Calculated properties

| crystal | symmetry | system | lab value | method | remark | result |
|---|---|---|---|---|---|---|
| triniobium octachloride | P3̄m1 | two-dimensional (2D) nanosheet, layer count 2 | - | PBE+D3(BJ) | - | WF 4.55 eV |
| stannic oxide | P3₂21 | neutral vacant O site, Sn-rich case, periodic cell with 27 atoms | - | PET-OMAD-S (machine-learned potential) | - | formation energy E_f 0.21 eV |
| aluminium arsenide | - | thin film exposing the (001) face, thickness of about 8 Å, with substitution of the outermost Al by Sb | - | DFT-LDA | - | D(E) averaged from about 0.2 eV below to about 0.2 eV above EF 0.403 states/eV per atom |
| akimotoite (MgSiO3) | R-3 | (0001) surface, 13.7 Å film | - | DFT (PBEsol) | doubtful: it includes the strain energy of another functional's geometry | γ_surf 1.08 J m-2 |
| β-strontium disilicide | - | (110) facet, film thickness 6.3 Å | - | DFT (PBE) | - | WF 3.34 eV |
| In₂Sc₃N₅ | C2/m | (100) facet, film thickness 9.2 Å | - | DFT (PBE) | - | WF 5.14 eV |
| AlAg | R3̄m | (112̄0) facet, film thickness 5.8 Å | - | DFT (PBEsol) | - | mean distance to the closest neighbouring atom 2.634 Å; geometric slab thickness excluding atomic radii 4.221 Å; minimum atomic pair distance r_min 2.619 Å |
| Zr3WRu2Si3 | Amm2 | (010) surface, 5.9 Å film | - | BLYP | - | D(E) averaged from about 0.2 eV below to about 0.2 eV above EF 0.940 states/eV per atom |
| TiGe | P6₃/mmc | (0001) facet, film thickness 10.1 Å | - | DFT (PBE) | - | mean distance to the closest neighbouring atom 2.524 Å; geometric slab thickness excluding atomic radii 7.830 Å; minimum atomic pair distance r_min 2.488 Å |
| 3R-molybdenum(IV) sulfide | R3m | two-dimensional (2D) nanosheet, layer count 3 | MoS2 (P63/mmc): electron affinity = 4 eV | DFT (r2SCAN) | doubtful | electron affinity 4.40 eV |
| K2Se3 | Cmc21 | (110) surface, 17.9 Å film | - | DFT (PBE) | - | electron affinity 3.35 eV |
| HfSSe | C2/m | - | - | PET-MAD-S 1.6+D3(BJ) (machine-learned potential) | - | volume per atom 24.1 Å³ per atom |
| MoWSi₄ | P2 | Ge atom occupying a Si lattice site (site 4 of 8), 1 out of 24 | - | DFT (r2SCAN) | - | substitution energy E_sub 0.77 eV |
| WTiO4 | Pmmm | - | - | DFT (PBEsol) | - | volume per atom 10.8 Å³ per atom |
| CrLiSSe | R3m | - | - | WC | - | largest atomic spin magnetic moment 2.776 μ_B |
| Hf3Ge2 | P4/mbm | - | - | PET-OMAD-S (machine-learned potential) | - | ΔHf -0.77 eV/atom |